DFT-r2SCAN run on calcium iodide (CaI₂) (space group Pnnm, orthorhombic), (001) surface plane, 6.8 Å film finished: ionization energy = 6.10 eV
DFT-PBEsol run on ordered Si₀.₅Ge₀.₃₇₅Sn₀.₁₂₅ (space group P3m1, trigonal), lead-on-tin substitution, 1 in 4 finished: lattice constant a = 3.990 Å, lattice constant c = 13.19 Å, mean distance from the doped site to its 4 nearest neighbours = 2.583 Å, change in volume per atom = 0.488 %
DFT-PBE run on Al₃In₃P₂Sb₄ (space group P3m1, trigonal) (remark: doubtful) finished: elastic constant C44 = 22.82 GPa, Poisson's ratio (Hill average) = 0.324, Vickers hardness (empirical estimate) = 2.903 GPa
DFT-PBE run on shandite-type In₂Ni₃S₂, cadmium-on-indium substitution (6-fold site), 1 in 8 finished: substitution energy = 0.12 eV
RPBE run on gallium aluminum oxide GaAlO₃ (space group R3c, rhombohedral), (11-20) surface plane, 4.9 Å film (remark: doubtful: it includes the strain energy of another functional's geometry) finished: surface energy = 1.42 J/m²
SevenNet-0 (machine-learned potential) run on ordered W₀.₅Mo₀.₅Se₂ (space group P-6m2, hexagonal), neutral interstitial hydrogen atom, 24-atom cell, from the pure elements (remark: doubtful: it includes the strain energy of another functional's geometry) finished: formation energy = 1.17 eV
SevenNet-l3i5 (machine-learned potential) run on lithium aluminum disulfide (LiAlS₂) (space group P3m1, trigonal), cadmium-on-aluminum substitution, 1 in 9 finished: substitution energy = 1.17 eV
DFT (LDA) run on Hf₃CN₂ (space group P-3m1, trigonal) finished: density of states within about 0.2 eV of the Fermi level = 0.264 states/eV per atom